A neutral native zinc interstitial in MgZn5O6 (space group P3m1) (36-atom supercell, referenced to the pure elements) was studied in PBE+D3(BJ) (remark: doubtful: it includes the strain energy of another functional's geometry), where its defect formation enthalpy ΔHf equals 3.11 eV.

A neutral native bismuth interstitial in C15 CsBi2 (24-atom host supercell, Cs-rich regime) was studied in GGA-PBEsol (remark: doubtful), where its defect formation enthalpy ΔHf equals 2.92 eV.

A neutral native barium interstitial in ordered BaZr0.5Ti0.5O3 (space group Amm2) (30-atom supercell, referenced to the pure elements) was studied in SevenNet-0 (machine-learned potential), where its defect formation enthalpy ΔHf equals 8.03 eV.

Within PET-OMat-S (machine-learned potential), a neutral vacant phosphorus site (site 2 of 2) in In3Ga3P2Sb4 (space group P2) (24-atom supercell, referenced to the pure elements) is found to have a defect formation enthalpy ΔHf of 1.69 eV.

A neutral vacant nickel site in L12 Ni3Pt (space group Pm-3m) (32-atom host supercell, Pt-rich regime) was studied in PET-OMat-S (machine-learned potential), where its defect formation enthalpy ΔHf equals 1.26 eV.

A neutral vacant tellurium site (next to 2 Bi and 1 Sb) in a sheet of BiSbSeTe2 (20-atom supercell, referenced to the pure elements) was studied in GGA-PBEsol, where its defect formation enthalpy ΔHf equals 1.29 eV.

A neutral Mg-on-Pd antisite (12-fold site) in MgPd5P (space group P4/mmm) (28-atom cell, from the pure elements) was studied in r²SCAN, where its defect formation enthalpy ΔHf equals -0.24 eV.

A neutral vacant nitrogen site in wurtzite aluminum nitride (space group P63mc) (36-atom host supercell, Al-rich regime) was studied in PET-OMat-S (machine-learned potential), where its defect formation enthalpy ΔHf equals 1.65 eV.

A neutral vacant tantalum site in TaNbN (space group P3m1) (27-atom supercell, referenced to the pure elements) was studied in GGA-PBEsol, where its defect formation enthalpy ΔHf equals 2.79 eV.

A neutral La vacancy in LaCu2Ge2 (space group I4/mmm) (25-atom cell, from the pure elements) was studied in r²SCAN (remark: doubtful: it includes the strain energy of another functional's geometry), where its defect formation enthalpy ΔHf equals 4.67 eV.

Within LDA, a neutral vacant zinc site in MgZn2As2P4 (space group P-42m) (36-atom supercell, referenced to the pure elements) is found to have a defect formation enthalpy ΔHf of 0.92 eV.

Within GGA-PBEsol, neutral interstitial oxygen in CsRbGeF6 (space group F-43m) (36-atom supercell, referenced to the pure elements) (remark: doubtful: it includes the strain energy of another functional's geometry) is found to have a defect formation enthalpy ΔHf of 1.82 eV.

Neutral interstitial carbon in RuCuAl2 (space group P4/mmm) (32-atom supercell, referenced to the pure elements) was studied in GGA-PBE, where its defect formation enthalpy ΔHf equals 2.58 eV.

A neutral vacant nitrogen site (site 3 of 4) in B3N2P (space group Cm) (36-atom supercell, referenced to the pure elements) was studied in GGA-PBE (remark: doubtful: it includes the strain energy of another functional's geometry), where its defect formation enthalpy ΔHf equals 2.62 eV.

A neutral vacant tungsten site in ordered W0.5Mo0.5SSe (space group Cm) (36-atom supercell, referenced to the pure elements) was studied in r2SCAN+D3(BJ), where its defect formation enthalpy ΔHf equals 6.27 eV.

Within r²SCAN, a neutral vacant sulfur site (site 3 of 4) in Nb3SnS8 (space group Imm2) (24-atom supercell, referenced to the pure elements) (remark: doubtful: it includes the strain energy of another functional's geometry) is found to have a defect formation enthalpy ΔHf of 2.31 eV.

A neutral vacant oxygen site in magnesium oxide (MgO) (space group Fm-3m) (54-atom host supercell, O-rich regime) was studied in PBEsol+D3(BJ) (remark: doubtful: it includes the strain energy of another functional's geometry), where its defect formation enthalpy ΔHf equals 7.30 eV.

A neutral vacant molybdenum site (next to 6 Se) in ordered W0.25Mo0.75SSe (space group P3m1) (36-atom supercell, referenced to the pure elements) was studied in GGA-PBEsol (remark: doubtful: it includes the strain energy of another functional's geometry), where its defect formation enthalpy ΔHf equals 4.96 eV.

Within LDA, a neutral silicon antisite on the chromium site in chromium disilicide (CrSi2) (space group P6422) (27-atom host supercell, Cr-rich regime) (remark: doubtful: it includes the strain energy of another functional's geometry) is found to have a defect formation enthalpy ΔHf of 5.07 eV.

A neutral ruthenium antisite on the lanthanum site in C15 LaRu2 (24-atom host supercell, Ru-rich regime) was studied in r2SCAN+rVV10 (remark: doubtful: it includes the strain energy of another functional's geometry), where its defect formation enthalpy ΔHf equals 2.13 eV.

Within PET-MAD-S 1.6 (machine-learned potential), a neutral In vacancy in InAl5 (space group C2/m) (36-atom cell, In-rich) is found to have a defect formation enthalpy ΔHf of 0.09 eV.

Within PET-MAD-S 1.6 (machine-learned potential), a neutral vacant zinc site (next to 3 Al, 6 Pt and 4 Zn) in Pt3Zn3Al2 (space group Pm) (32-atom supercell, referenced to the pure elements) is found to have a defect formation enthalpy ΔHf of 0.95 eV.

Within GGA-PBEsol, a neutral vacant nitrogen site in WC-type niobium nitride (36-atom host supercell, Nb-rich regime) is found to have a defect formation enthalpy ΔHf of 2.04 eV.

A neutral Ge vacancy in Ge2As2Te5 (space group P-3m1) (36-atom cell, from the pure elements) was studied in rev-vdW-DF2 (remark: doubtful), where its defect formation enthalpy ΔHf equals 0.42 eV.